Calculated properties

Q: What does DD-PBE0 on HSE06 geometries give for a nearest-neighbor Li_Ga–Si_Ga pair in β-Ga2O3 (C2/m, monoclinic) (charge 0, spin 1/2, on the Ga site with 4 O at a mean 1.84 Å and the Ga site with 4 O at a mean 1.84 Å, about C1 symmetry, nucleus: Ga with 6 O at 1.93 to 2.08 Å, 2.01 Å from the atom with the most spin)?
A: The CQ(⁶⁹Ga) is 10.5 MHz and the Voronoi spin population of the atom is -0.006 electrons.

Q: What does PBEsol on HSE06 geometries give for a nearest-neighbor Sn_Ga–V_Ga pair in GaN (gallium nitride) (charge 0, spin 1, about Cs symmetry, nucleus: Ga with 4 N at 1.88 to 1.97 Å, 3.86 Å from the atom with the most spin)?
A: The CQ(⁶⁹Ga) is -19.7 MHz and the Voronoi spin population of the atom is -0.001 electrons.